DFT results

surface-hydroxylated m-ZrO₂(1̄11) (4.5 OH_br/nm²), surface Zr atom (bonded to 6 O; 1.4 Å below the adsorbate-free surface's top heavy atom) beside intact adsorbed acetone, coverage 0.75 per nm² | r²SCAN ΔSCF on r²SCAN+rVV10 geometries (remark: its lab check passed, but had no case like this; a bond of the surface opens; less sure for a transition metal in a compound) | core-level Zr 3d5/2 binding-energy shift (relative to the substrate's own line) 0.37 eV | initial-state part of the Zr 3d5/2 shift (relative to the substrate's own line) 0.28 eV | final-state (screening) part of the Zr 3d5/2 shift (relative to the substrate's own line) 0.09 eV